Computed values

We ran PBEsol on Ta substituting for Ti (site 1 of 3) in Ti5Ge [C2/m] (1 in 30) and found that its DOS within ~0.4 eV of EF is 1.274 states/eV per atom.
When ScMoO4F [C2/m] is calculated with HSE06, the a is 9.211 Å, the unit-cell edge length b is 7.024 Å, the c lattice constant is 8.676 Å, the mass density is 3.083 g/cc, the mean nearest-neighbour (NN) spacing is 1.832 Å and the conventional unit-cell parameter β is 120.8 deg.